At the r²SCAN + spin-orbit coupling level, C18H19NO in P-1 shows a r2SCAN+SOC band gap of 3.45 eV.